First-principles data

* CBrN in I4mm, at 4 GPa: HSE06+D3 computed band gap E$_g$ 5.37 eV
* tetragonal SrIr$_2$Si$_2$ in I4/mmm, #139, +3% uniaxial strain along [100]: HSEsol computed band gap E$_g$ 0.00 eV
* Hf2MoSiC4 in P3m1, P3m1 order with 40% unlike pairs: DFT (r2SCAN) computed band gap E$_g$ 0.00 eV
* rock-salt NaCl in Fm-3m: GW (G0W0 from PBE) computed band gap E$_g$ 8.16 eV; vs lab value: band gap 8.81 eV
* cubic PdCd in Pm$\bar{3}$m, #221: hybrid DFT (HSE06) computed band gap E$_g$ 0.00 eV
* triclinic C$_{10}$H$_6$F$_6$N$_2$O$_2$ in P$\bar{1}$, #2, at 2 GPa: DFT-LDA computed band gap E$_g$ 2.72 eV
* monoclinic Ag$_7$Cu$_3$ in C2/m, #12, at 8 GPa: DFT (r2SCAN) computed band gap E$_g$ 0.00 eV
* monoclinic Ga$_2$B$_3$N$_5$ in Cm, #8, +1.5% biaxial strain in the (010) plane, other dimensions held: GW (G0W0 from r2SCAN) computed band gap E$_g$ 4.10 eV
* Mg4CdHgSe6 in P1: B3LYP computed band gap E$_g$ 2.68 eV
* orthorhombic ordered Cd$_{0.6}$Hg$_{0.4}$S in Imm2, #44, +0.75% biaxial strain in the (001) plane: hybrid DFT (HSE06) computed band gap E$_g$ 1.31 eV
* orthorhombic Co$_2$Pt in Cmcm, #63, spins parallel: mBEEF computed band gap E$_g$ 0.00 eV
* orthorhombic Sc$_3$BiO$_7$ in Cmcm, #63, on the lattice of Y3BiO7: hybrid DFT (HSE06) computed band gap E$_g$ 2.54 eV